{"formula": "platinum pentafluoride (PtF5)", "sg": "P2_1/c", "xc": "RPBE//rev-vdW-DF2", "remark": "not checked against measurements; open d shells are described poorly without a U", "harmonic free energy of formation at 200 °C (from solid Pt and F2 gas at 1 bar) [eV/atom]": -0.754, "harmonic free energy of formation at 300 °C (from solid Pt and F2 gas at 1 bar) [eV/atom]": -0.689, "harmonic free energy of formation at 400 °C (from solid Pt and F2 gas at 1 bar) [eV/atom]": -0.625}
{"formula": "the gas-phase dissociative ionization e⁻ + SiI(OMe)3 → Si(OMe)3⁺ + I + 2 e⁻", "xc": "r2SCAN-D4//ωB97X-D3(BJ)", "remark": "not checked against measurements", "thermochemical threshold energy at 0 K [eV]": 9.70}
{"formula": "interstitial H in amorphous In-Ga-Zn oxide (In:Ga:Zn = 1:1:2)", "case": "162-atom sample no. 5, Fermi level at the conduction band minimum, against ½H2", "xc": "HSE06 (relaxed in HSE06)", "remark": "a learned potential made the glass; the activation energy is too high, to judge by measurements", "lowest formation energy plus long-range migration barrier (charge +1) [eV]": 0.29}
{"formula": "a-InGaZnO4 cooled at a rate of 270 × 10¹² K/s", "case": "O atom (of a hydroxyl; neighbours Zn at 1.96 Å (which has 4 O), Zn at 1.99 Å (4 O), Zn at 2.16 Å (5 O); H at 0.990 Å; 0.99 Å from the defect) at an O vacancy holding two H (charge +2; as one H on metal and a hydroxyl; the missing O was bonded to 2 Ga and 1 Zn; nearest metals Ga at 1.8 Å, Zn at 1.9 Å, Ga at 2.4 Å, In at 2.8 Å and Zn at 3.6 Å)", "xc": "r2SCAN ΔSCF", "remark": "a learned potential made the glass; includes a lasting rearrangement of the glass; without the cell's charged background, about 0.2 eV higher per unit of positive charge", "core-level O 1s binding-energy shift (relative to its element's mean in the defect-free film) [eV]": 2.05}
{"formula": "Ga-site-doped GaAs (F-43m) with 8.1×10²⁰ Mg atoms per cm³ (3.7% of that sublattice)", "case": "ordered array of charge-neutral dopants, undoped r2SCAN cell parameters, dopant point group -43m", "xc": "r²SCAN", "remark": "not checked against measurements", "mean nearest-neighbor distance of Mg [Å]": 2.525, "displacement of Mg from the lattice site [Å]": 0.00, "mean nearest-neighbor distance of the replaced atom in the undoped host [Å]": 2.454}
{"formula": "O vacancy holding one H in amorphous Ga-Zn oxide (Ga:Zn = 1:2)", "case": "-1 charge state, H–Ga and H–Zn bond lengths 1.68 and 1.71 Å, shortest H···O distance 2.71 Å", "xc": "r²SCAN", "remark": "a learned potential made the glass; this method's wavenumbers just missed their lab check", "highest harmonic wavenumber of H [cm-1]": 1665, "Bader charge of H [e]": -0.46}
{"formula": "Si substituting for Al at the Σ5 (310)[001] symmetric tilt grain boundary in CsCl-type IrAl", "case": "substituting on the most compressed Al site, one solute atom per 0.85 nm²", "xc": "r²SCAN", "remark": "not checked against measurements", "segregation energy from a substitutional site in bulk IrAl (negative if bound) [eV]": -0.80}
{"formula": "electron-induced dipolar dissociation of gaseous Rh(NH2)(OAc)2 into Rh(NH2)(OAc)⁺ and OAc⁻", "xc": "r2SCAN-D4//ωB97X-D3(BJ)", "remark": "not checked against measurements", "thermochemical threshold energy at 0 K [eV]": 8.07}
{"formula": "bare W(110) surface", "case": "reaction SiH2(NEt2)2 → SiH2(NEt2)* + NEt2* (SiH2(NEt2)2 = bis(diethylamino)silane) at a full inhibitor layer of (dimethylamino)trimethylsilane (bound by SiMe3(NMe2) → SiC5H14N* + ½ H2; 2.0 per nm²), cell footprint 1.48 nm², gas pressure set to 10 Pa", "xc": "transition-state theory on rev-vdW-DF2//r2SCAN+rVV10", "remark": "not checked against measurements; from a constrained structure, not a true saddle; other bonds change too; the inhibitors move aside, over an unknown barrier; the top may be a constrained point on the way into the layer; with estimated vibrations", "Arrhenius activation energy of the reaction from the adsorbed state (250 °C) [eV]": 0.65, "log10 of the rate constant of the reaction from the adsorbed state in s⁻¹ (250 °C)": 5.4, "log10 of the reverse rate constant in s⁻¹ (250 °C)": -1.3, "log10 of the reaction probability per collision (250 °C)": -9.1}
{"formula": "monoclinic HfO2", "sg": "P21/c", "case": "Se on O's site, on the O site with 3 Hf neighbours at a mean 2.08 Å, net spin 0 μB at charge +2 and 1 μB at charge +1", "xc": "r2SCAN + one-dimensional multiphonon theory with HSE06 coupling", "remark": "it has rearranged away from the named sites; one charge is never the lowest (negative U); from an extrapolated curve; other routes probably dominate; depends on where the coupling is taken; such values missed their lab check badly, and real capture can be far faster", "direct multiphonon capture cross-section at 300 K (electron capture at charge +2) [cm²]": 1.4e-15}
{"formula": "adlayer of MeCp on Si-terminated PtSi(011) (axes b < a < c)", "case": "surface cell area 1.58 nm²", "xc": "rev-vdW-DF2", "remark": "not checked against measurements", "mean formation energy per adsorbate (0.6 per nm², against CH4(g) and H2(g)) [eV]": 5.10, "mean formation energy per adsorbate (1.3 per nm², against CH4(g) and H2(g)) [eV]": 5.09, "mean formation energy per adsorbate (1.9 per nm², against CH4(g) and H2(g)) [eV]": 5.12, "mean formation energy per adsorbate (2.5 per nm², against CH4(g) and H2(g)) [eV]": 5.13, "mean formation energy per adsorbate (3.2 per nm², against CH4(g) and H2(g)) [eV]": 5.35, "mean formation energy per adsorbate (5.1 per nm², against CH4(g) and H2(g)) [eV]": 5.70}
{"formula": "ruthenium aluminide (RuAl)", "sg": "Pm-3m", "case": "N(i), most stable position, N coordination: 2 Al + 4 Ru, N precursor: NH3, by-product: H2", "xc": "r²SCAN", "remark": "not checked against measurements", "solution energy (without zero-point energy) [eV]": 1.44, "solution energy (with zero-point energy) [eV]": 1.03}
{"formula": "OH-terminated amorphous TiO2 (4.1 OH nm⁻²)", "case": "reaction butanal → butanal* (bound by its C and its O), cell footprint 1.46 nm², gas pressure set to 10 Pa", "xc": "transition-state theory on HSE06-D3(BJ)//r2SCAN+rVV10", "remark": "r2SCAN+rVV10 missed its lab check on sticking probabilities; one patch of a glass that a learned potential made; with estimated vibrations", "log10 of the rate constant of the reaction from the adsorbed state in s⁻¹ (250 °C)": 6.7}
{"formula": "gas-phase reaction GeCl3(O2CH) → GeCl3 + O2CH", "xc": "a collision-limit estimate on ωB97M-V//PBE0-D3(BJ)", "remark": "not checked against measurements", "log10 of an upper bound on the high-pressure rate constant in s⁻¹ (200 °C)": -21.6, "log10 of an upper bound on the high-pressure rate constant in s⁻¹ (300 °C)": -14.5, "log10 of an upper bound on the high-pressure rate constant in s⁻¹ (400 °C)": -9.5}
{"formula": "dissociative electron attachment to gas-phase TeF4 yielding F⁻ and TeF3", "xc": "CCSD(T)//ωB97X-D3(BJ)", "remark": "not checked against measurements", "thermochemical threshold energy at 0 K [eV]": 1.18}
{"formula": "aluminum nitride (AlN)", "sg": "F-43m", "case": "He interstitial at the (111) intrinsic stacking fault, charge state 0, relative to its most stable bulk site", "xc": "PBEsol on rescaled r2SCAN geometries (VASP)", "remark": "not checked against measurements", "site energy (1.4 Å from the fault's middle towards the anion face, beside 3 Al and 3 N) [eV]": -0.321}